Formula & Symmetry & Case & Theory & Result \\
\hline
orthorhombic GaAlN2 & No. 59 & at 2 GPa & GGA-PBEsol & lowest optical phonon at the zone centre (negative if imaginary) 154.8 cm⁻¹; mean lattice thermal conductivity at 300 K 19.01 W/(m K); mean lattice thermal conductivity at 300 K with a single isotope of each element 19.12 W/(m K) \\
PbO & Pnma & at 2 GPa & r2SCAN+rVV10 & lowest optical phonon at the zone centre (negative if imaginary) 19.49 cm⁻¹ \\
rhombohedral Pd2CuSn4 & No. 166 & biaxial ε∥ = +0.8%, (10-10) plane & GGA-PBEsol & lowest optical phonon at the zone centre (negative if imaginary) 52.25 cm⁻¹ \\
NbFe2In & Fm-3m & -1% biaxial strain in the (110) plane & MACE-MPA-0 (machine-learned potential) & lowest optical phonon at the zone centre (negative if imaginary) 167.9 cm⁻¹ \\
tetragonal CdHg2SeTe2 & No. 119 & - & LDA & lowest optical phonon at the zone centre (negative if imaginary) 24.04 cm⁻¹ \\
In5P3AsSb & Cm & - & PET-MAD-S 1.6 (machine-learned potential) & lowest optical phonon at the zone centre (negative if imaginary) 46.94 cm⁻¹ \\
trigonal Na2PbS2 & No. 164 & - & GGA-PBEsol & lowest optical phonon at the zone centre (negative if imaginary) 53.81 cm⁻¹; mean electronic relative permittivity 6.557; long-wavelength refractive index (mean over directions) 2.561 \\
tetragonal In3P2Sb & No. 119 & at 3 GPa & GGA-PBEsol & lowest optical phonon at the zone centre (negative if imaginary) 34.85 cm⁻¹; mean lattice thermal conductivity at 300 K 9.334 W/(m K); lattice thermal conductivity across the c axis at 300 K 11.04 W/(m K); mean lattice thermal conductivity at 300 K with a single isotope of each element 9.360 W/(m K) \\
tetragonal Hf4GaPbAs6 & No. 121 & - & GGA-PBEsol & lowest optical phonon at the zone centre (negative if imaginary) 58.06 cm⁻¹ \\
tetragonal MgCd2HgS4 & No. 121 & biaxial ε∥ = +1%, (001) plane & r²SCAN & lowest optical phonon at the zone centre (negative if imaginary) 42.99 cm⁻¹; mean electronic relative permittivity 5.501; long-wavelength refractive index (mean over directions) 2.345 \\
tetragonal SrCuSn2Si & No. 107 & constrained to the SrPtSn2Si lattice & HSE12s & lowest optical phonon at the zone centre (negative if imaginary) 84.16 cm⁻¹ \\
cubic MgScPtZn & No. 216 & - & HISS & lowest optical phonon at the zone centre (negative if imaginary) 85.11 cm⁻¹ \\